Simulation summary

ScInAl (P-6m2), (11-20) surface, 13.9 Å film by DFT-r2SCAN => surface energy per unit area 0.94 J/m2
ScMnPt₂ (I4/mmm, No. 139) by DFT-PBEsol => magnetic moment per atom 1.05 Bohr magnetons per atom
In3Sn5 (Pmmm), neutral Sn interstitial, 32-atom cell by DFT-PBEsol => N(E) within ~0.4 eV of E_F 0.508 states/eV per atom
Ta₂Mo₂CN₃ (P3m1, No. 156) by DFT-PBEsol => enthalpy of formation -0.73 eV atom⁻¹
barium zinc oxysulfide (Pca2₁, No. 29), neutral sulfur monovacancy (VS), supercell size: 32 atoms by DFT-r2SCAN => max. displacement of host atoms 0.791 Å
In₂PAs (Cc, No. 9), neutral antisite arsenic on the phosphorus sublattice (AsP) (site 2 of 2), supercell size: 32 atoms by DFT-r2SCAN => average displacement of first-nearest-neighbor atoms away from the defect site 0.058 Å, max. displacement of host atoms 0.063 Å
Ca3BPO3 (P63/mmc) by PBE0-1/3 => theoretical widest band gap in the vicinity of the Fermi level 4.461 eV, theoretical energy gap between occupied and unoccupied states 4.461 eV
MgGa₂Te₄ (I4̄2m, No. 121) by OFR2 (remark: doubtful) => hole effective mass (harmonic mean over directions) 0.298 m_e